Calculated properties

Task: estimate the GGA-PBEsol result for the Ruddlesden–Popper (RP) compound Ba2ZrO4 (relaxed to zero stress) (remark: not checked against measurements).
Answer: energy relative to 1 perovskite BaZrO3 + 1 rock-salt BaO -171.5 meV per formula unit